According to HSE12, Al3NPAs (P3m1) (+1% biaxial strain in the (11-20) plane) has a theoretical bandgap of 0.36 eV.
At the r²SCAN level, GaRh₅CoMo (Pmmm) (remark: without LO-TO splitting) shows an ω_max(Γ) of 252 1/cm.
At the r²SCAN level, K₄H₃F (I4/mmm) (at 1.5 GPa) shows a theoretical direct band gap of 4.144 eV.
At the GGA-PBEsol level, IrPdAl4 (C2/m) shows a density of states within about 0.2 eV of the Fermi energy of 0.237 states/eV per atom, a ħω_p (directional average) of 4.244 eV and a direction-averaged ρλ of 19.32 10⁻¹⁶ Ω m².